First-principles data

## (11-20) TaWCN surface [P-6m2], film 5.8 angstroms in thickness
optB88-vdW results
density of states within about 0.2 eV of the Fermi energy: 0.600 states/eV per atom

## Ba3Mg2As4 [C2/m], (010) surface, 4.5 Å film
HSEsol results
electron affinity: 1.90 eV

## Zr6CN5 [C2/m]
GGA-PBEsol results
formation enthalpy: -1.82 eV/atom

## β-MoGe2 [I4/mmm]
BEEF-vdW results
density of states within about 0.4 eV of the Fermi energy: 0.268 states/eV per atom

## Rh2In3, (0001)-oriented film, thickness ≈ 11 Å, Al substituted for the outermost In
SCAN+rVV10 results
work function: 4.77 eV

## ordered Hf0.6Zr0.4S1.6Te0.4, 2D sheet
HSE results
ionization potential (IP): 5.51 eV

## CuHfP2 [P4/nmm]
vdW-DF3-opt2 results
density of states within about 0.4 eV of the Fermi energy: 0.283 states/eV per atom

## ZrW2O8 [Pmn2_1], neutral W_Zr defect, 44 atoms/cell
MS-PBEl results
total magnetization of the cell: 2.002 μ_B
maximum atom-resolved spin moment: 1.276 μ_B

## hcp Al [P6_3/mmc]
DFT-LDA results
density of states within about 0.4 eV of the Fermi energy: 0.422 states/eV per atom

## CaLaPt4Sn2 [P-6m2], neutral La vacancy, 32-atom cell
HSE results
density of states within about 0.4 eV of the Fermi energy: 0.374 states/eV per atom

## InGaAl2N4 [P-42c], C substituting for N, 1 in 16
r²SCAN+D3(BJ) results
total magnetization of the cell: 1 μ_B
maximum atom-resolved spin moment: 0.408 μ_B

## ordered In0.375Ga0.25Al0.375N [Cmm2], neutral Al_Ga defect (site 1 of 2), 32 atoms/cell
mBEEF results
calculated largest spacing between adjacent energy levels near the Fermi level: 1.566 eV
calculated E_gap (HOMO-LUMO): 1.566 eV